Simulation summary

r²SCAN predicts that a nitrogen dangling bond with two Al neighbours and one Ga neighbour plus an added H atom, near the interface of Si3N4 grown on the polar faces of Al0.25Ga0.75N (1.0 Å into the Al0.25Ga0.75N from interface 2, the N face, (000-1), of Al0.25Ga0.75N against Si3N4) (remark: one site in one model; a lower structure may be missing; not checked against measurements) has a binding energy (positive if bound) relative to a free H atom (charge 0 before and after) of 4.74 eV, a binding energy (positive if bound) relative to a free H atom (Fermi level at the VBM of Al0.25Ga0.75N) of 4.74 eV, a binding energy (positive if bound) relative to a free H atom (Fermi level at mid-gap of Al0.25Ga0.75N) of 4.25 eV and a binding energy (positive if bound) relative to a free H atom (Fermi level at the CBM of Al0.25Ga0.75N) of 2.80 eV. HSE06 gives substitutional B on the C site with added H near the SiO2/4H-SiC{0001} interface (6.4 Å into the 4H-SiC from interface 1, the Si face, (0001), of 4H-SiC against SiO2) (remark: one site in one model; not checked against measurements) a binding energy (positive if bound) relative to a free H atom (charge 0 before and after) of 2.67 eV, a binding energy (positive if bound) relative to a free H atom (charge -1 before and after) of -0.19 eV, a binding energy (positive if bound) relative to a free H atom (Fermi level at the VBM of 4H-SiC) of 2.65 eV and a binding energy (positive if bound) relative to a free H atom (Fermi level at mid-gap of 4H-SiC) of 1.73 eV. HISS predicts that a Si dangling bond (Si_3≡Si•) with added H near the HfSiO4/Si(001) interface (0.7 Å into the Si from interface 1, the upper (001) face of Si against HfSiO4) (remark: one site in one model; a lower structure may be missing; the same calculation in HSE06 missed its lab check) has a binding energy (positive if bound) relative to a free H atom (charge 0 before and after) of 3.48 eV, a binding energy (positive if bound) relative to a free H atom (Fermi level at the VBM of Si) of 3.24 eV, a binding energy (positive if bound) relative to a free H atom (Fermi level at mid-gap of Si) of 3.48 eV and a binding energy (positive if bound) relative to a free H atom (Fermi level at the CBM of Si) of 3.37 eV. HSE06 gives V_O + H near the interface of a-Hf0.5Zr0.5O2 on a-SiO2 (1.2 Å into the amorphous Hf0.5Zr0.5O2 from interface 1) (remark: one site in one model; not checked against measurements) a binding energy (positive if bound) relative to a free H atom (charge +1 before and after) of 3.62 eV and a binding energy (positive if bound) relative to a free H atom (Fermi level at the CBM of amorphous Hf0.5Zr0.5O2) of 2.07 eV.